{"compound": "Ni2/H-Si(111), with one H on every top Si atom", "system": "lowest form found, including any reaction with the surface", "method": "GGA-PBEsol", "remark": "the same calculation in r2SCAN+rVV10 missed its lab check; it reacts with the surface, and a lower structure may well be missing", "ΔE per atom relative to bulk metal [eV]": 0.72, "average energy per atom needed to remove all atoms of the cluster from the surface to vacuum as free atoms [eV]": 4.74}
{"compound": "a 5-atom Ta cluster on bare monoclinic HfO2(-111)", "system": "lowest form found, unreacted with the surface", "method": "r2SCAN+rVV10", "remark": "this method missed its lab check", "ΔE per atom relative to bulk metal [eV]": 2.31, "average energy per atom needed to remove all atoms of the cluster from the surface to vacuum as free atoms [eV]": 5.99}
{"compound": "a 5-atom Ru cluster on α-cristobalite SiO2(101) with 4.9 F per nm²", "system": "lowest form found, unreacted with the surface", "method": "GGA-PBEsol", "remark": "the same calculation in r2SCAN+rVV10 missed its lab check; rests on an intact structure that is metastable against reacting with the surface", "ΔE per atom relative to bulk metal [eV]": 3.42, "average energy per atom needed to remove all atoms of the cluster from the surface to vacuum as free atoms [eV]": 4.35, "binding energy relative to separate adsorbed clusters of 3 and 2 atoms (positive if bound) [eV]": 6.97}